formula, symmetry, method, result, experiment
Cr2O5 (dichromium pentoxide), Pmmn, r2SCAN+U+rVV10 shifted to the HSE06 gap, long-wavelength refractive index 2.27; electronic dielectric constant 5.13; optical constant n at 589 nm 2.40; optical anisotropy Δn in the long-wavelength limit 0.117; birefringence (λ = 589 nm) 0.093; Abbe number Vd 11, -
Sn2SBrCl, P2/c, r2SCAN+rVV10 shifted to the HSE06 gap, long-wavelength refractive index 2.61; electronic dielectric constant 6.81; optical constant n at 589 nm 2.96; optical anisotropy Δn in the long-wavelength limit 0.224; birefringence (λ = 589 nm) 0.395; direct-transition absorption onset at α = 1 × 10⁴ cm⁻¹ 1.85 eV, -
AgMnBrCl6, C2, r2SCAN+U+rVV10 shifted to the HSE06 gap, long-wavelength refractive index 2.26; electronic dielectric constant 5.10; optical constant n at 589 nm 2.37; optical anisotropy Δn in the long-wavelength limit 0.434; birefringence (λ = 589 nm) 0.347; direct-transition absorption onset at α = 1 × 10⁴ cm⁻¹ 1.17 eV, -
NaAcNbN3, C2/c, r2SCAN shifted to the HSE06 gap, long-wavelength refractive index 2.67; electronic dielectric constant 7.15; optical constant n at 589 nm 2.99; optical anisotropy Δn in the long-wavelength limit 0.298; birefringence (λ = 589 nm) 0.480; direct-transition absorption onset at α = 1 × 10⁴ cm⁻¹ 2.29 eV, -
half-Heusler NbCoGe, -, r2SCAN shifted to the HSE06 gap, long-wavelength refractive index 4.40; electronic dielectric constant 19.4; optical constant n at 589 nm 5.97; direct-transition absorption onset at α = 1 × 10⁴ cm⁻¹ 2.01 eV; computed blueshift of the absorption onset from the bandgap 0.36 eV; direct-transition absorption onset at α = 10 × 10⁴ cm⁻¹ 2.20 eV, -
Na3In3GeO8, R-3m, r2SCAN shifted to the HSE06 gap, long-wavelength refractive index 1.81; electronic dielectric constant 3.29; optical constant n at 589 nm 1.85; optical anisotropy Δn in the long-wavelength limit 0.098; birefringence (λ = 589 nm) 0.106; Abbe number Vd 33, -
Co3S4, Fd-3m, r2SCAN shifted to the HSE06 gap, long-wavelength refractive index 3.77; electronic dielectric constant 14.2; optical constant n at 589 nm 5.98; direct-transition absorption onset at α = 1 × 10⁴ cm⁻¹ 2.10 eV; computed blueshift of the absorption onset from the bandgap 0.52 eV; direct-transition absorption onset at α = 10 × 10⁴ cm⁻¹ 2.18 eV, -
K2LiVO4, Cmc2_1, r2SCAN shifted to the HSE06 gap, long-wavelength refractive index 1.73; electronic dielectric constant 3.01; optical constant n at 589 nm 1.77; optical anisotropy Δn in the long-wavelength limit 0.017; birefringence (λ = 589 nm) 0.018; Abbe number Vd 33, -
Ba2MnTiO6, Fm-3m, r2SCAN+U shifted to the HSE06 gap, long-wavelength refractive index 2.44; electronic dielectric constant 5.94; optical constant n at 589 nm 2.62; Abbe number Vd 8.6; direct-transition absorption onset at α = 1 × 10⁴ cm⁻¹ 2.93 eV; computed blueshift of the absorption onset from the bandgap 0.11 eV, -
La2S3 (lanthanum sulfide), C2/m, r2SCAN+rVV10 shifted to the HSE06 gap, long-wavelength refractive index 2.28; electronic dielectric constant 5.19; optical constant n at 589 nm 2.42; optical anisotropy Δn in the long-wavelength limit 0.059; birefringence (λ = 589 nm) 0.063; Abbe number Vd 11, "La2S3 (γ, Th3P4-defect structure, I-43d): refractive index = 2.8 (at 550 nm), electronic permittivity = 7"
Ba2LaInO5, Cmc2_1, r2SCAN shifted to the HSE06 gap, long-wavelength refractive index 1.98; electronic dielectric constant 3.92; optical constant n at 589 nm 2.02; optical anisotropy Δn in the long-wavelength limit 0.054; birefringence (λ = 589 nm) 0.058; Abbe number Vd 31, -
Tl2CaMgBr6, R-3, r2SCAN+rVV10 shifted to the HSE06 gap, long-wavelength refractive index 1.96; electronic dielectric constant 3.86; optical constant n at 589 nm 2.02; optical anisotropy Δn in the long-wavelength limit 0.036; birefringence (λ = 589 nm) 0.040; Abbe number Vd 24, -
C34H28CaN2O8P2, C2, r2SCAN+rVV10 shifted to the HSE06 gap, long-wavelength refractive index 1.74; electronic dielectric constant 3.03; optical constant n at 589 nm 1.78; optical anisotropy Δn in the long-wavelength limit 0.283; birefringence (λ = 589 nm) 0.314; Abbe number Vd 25, -
C8H12O2, P-1, r2SCAN+rVV10 shifted to the HSE06 gap, long-wavelength refractive index 1.60; electronic dielectric constant 2.56; optical constant n at 589 nm 1.61; optical anisotropy Δn in the long-wavelength limit 0.071; birefringence (λ = 589 nm) 0.075; Abbe number Vd 70, -
Cs2SnAs2Se9, P2_1, r2SCAN+rVV10 shifted to the HSE06 gap, long-wavelength refractive index 2.60; electronic dielectric constant 6.73; optical constant n at 589 nm 2.97; optical anisotropy Δn in the long-wavelength limit 0.324; birefringence (λ = 589 nm) 0.439; direct-transition absorption onset at α = 1 × 10⁴ cm⁻¹ 1.75 eV, -
Zr7O11N2, P1, r2SCAN shifted to the HSE06 gap, long-wavelength refractive index 2.27; electronic dielectric constant 5.14; optical constant n at 589 nm 2.33; optical anisotropy Δn in the long-wavelength limit 0.018; birefringence (λ = 589 nm) 0.020; Abbe number Vd 29, -